Calculated properties

Task: estimate the MEAM (force field) result for Ni3Pd (P63/mmc, hexagonal).
Answer: bulk modulus 187 GPa

Task: estimate the PBE result for ordered W0.5Mo0.5Ru3 (P-6m2, hexagonal).
Answer: bulk modulus 304 GPa

Q: What does PBE give for face-centered cubic metallic lithium?
A: The bulk modulus is 14 GPa.
When Li (bcc, Im-3m) is measured, the bulk modulus is 12.1 GPa (single crystal, from stiffness constants).

Q: What does SevenNet-0 (machine-learned potential) give for Nb3MoCo12 (P4/mmm, tetragonal)?
A: The bulk modulus is 225 GPa.

Q: What does PBE+D3(BJ) give for BiTaBr8 (P2/m)?
A: The bulk modulus is 15 GPa.

Task: estimate the PBEsol result for GaAlP2 (P-4m2).
Answer: bulk modulus 86 GPa

Q: What does PET-OMAD-S (machine-learned potential) give for In3AlAs4 (P3m1)?
A: The bulk modulus is 56 GPa.

Q: What does PBEsol give for Zn3CdTe4 (P-43m)?
A: The bulk modulus is 48 GPa.